Simulation summary

HISS+SOC predicts that Pt5Pd in Cmmm has a theoretical E_gap of 0.0 eV.

HISS gives Sn4PbS2Se3 in No. 44 a theoretical E_gap of 0.2 eV.

PBEsol0 gives RbNiAsF6 in No. 143 (in the RbNiSbF6 lattice) a theoretical E_gap of 6.1 eV.

HSE12s predicts that Ti3Pt3GeSi2 in No. 44 has a theoretical E_gap of 1.6 eV.

HSE06 gives GaAl2BP4 in No. 156 (+1.5% (0001) biaxial strain, out-of-plane dimension fixed) a theoretical E_gap of 1.4 eV.

RS-DDH gives Li2BaCaSbAs in No. 12 a theoretical E_gap of 1.1 eV.

HSE06 predicts that CaBi2SnO6 in No. 146 (uniaxial strain ∥ [11-20]: +0.5%) has a theoretical E_gap of 4.3 eV.

GFN1-xTB (tight binding) gives wurtzite BP in P63mc a theoretical E_gap of 2.6 eV. Measurements on BP (zinc blende, F-43m) find a band gap of 1.97 eV (single crystal, 298 K, indirect, electroluminescence).

PBEsol+SOC predicts that TaWGe2Si2 in No. 12 has a theoretical E_gap of 0.0 eV.

HSE06 gives Sn2CdS2Se in No. 156 (in the Pb2CdS2Se lattice) a theoretical E_gap of 0.8 eV.

r2SCAN+D3(BJ) predicts that CsNaS in No. 129 has a theoretical E_gap of 3.1 eV.

PBEsol gives Nb2ZnGa5 in No. 65 a theoretical E_gap of 0.0 eV.

r2SCAN gives LuSc3O6 in No. 146 a theoretical E_gap of 4.8 eV.

DD-RSH-CAM predicts that RbMg4Sb3 in No. 166 has a theoretical E_gap of 1.3 eV.

r2SCAN gives CaAuC2 in No. 38 (in the CaNiC2 lattice) a theoretical E_gap of 0.0 eV.

LDA predicts that RbYO2 in P63/mmc has a theoretical E_gap of 3.7 eV.

r2SCAN gives HfVAl in P4/nmm a theoretical E_gap of 0.0 eV.

PBEsol predicts that Ag3Pt in No. 139 has a theoretical E_gap of 0.0 eV.

HSE06 predicts that scrutinyite (PbO2) (uniaxial strain ∥ [100]: -0.5%) has a theoretical E_gap of 0.4 eV. In the lab, unstrained PbO2 (β, P42/mnm) shows an optical gap of 1.7 eV.

LDA predicts that V3N in No. 182 has a theoretical E_gap of 0.0 eV. Experiment gives V3N (phase not stated) a band gap of 0 eV (metallic, no gap).

HSE06 gives MoN2 in No. 194 (uniaxial strain ∥ [11-20]: -1.2%) a theoretical E_gap of 1.6 eV.

r2SCANh gives YScO4 in No. 8 (ε_biax = -1% in the (010) plane) a theoretical E_gap of 5.1 eV.

rSCAN predicts that wurtzite MgTe ([11-20]–[0001] shear strain: +4.5%) has a theoretical E_gap of 3.0 eV. As measured, unstrained MgTe (β, wurtzite, P63mc) has a band gap of 3.49 eV (direct).

r2SCAN gives MnPt3O6 in Cmmm (remark: not the ground state; doubtful: the gap is so narrow that the bands may be crossed or inverted) a theoretical E_gap of 0.1 eV.

HISS predicts that PdF4 in Fdd2 (+1.6% biaxial strain in the (001) plane) has a theoretical E_gap of 3.9 eV.

HSE12s+SOC gives Li2ScBS4 in No. 82 a theoretical E_gap of 3.5 eV.

rev-vdW-DF2 gives In7N3As3Sb in No. 44 (uniaxial strain ∥ [001]: -2.4%) a theoretical E_gap of 0.0 eV.

PBEsol gives LaAgSi in No. 109 (ε_biax = -2.4% in the (001) plane) a theoretical E_gap of 0.0 eV.

HSE06 predicts that PtZn2In in No. 119 (in the PtAu2In lattice) has a theoretical E_gap of 0.0 eV.

HSE06 gives Sr2Fe2OS2Cl2 in No. 139 (remark: doubtful) a theoretical E_gap of 1.8 eV.

HSE06+D3 predicts that PdS2Cl6 in No. 2 (P = 4 GPa) has a theoretical E_gap of 2.6 eV.

PBEsol+SOC gives RaN2 in No. 15 a theoretical E_gap of 0.0 eV.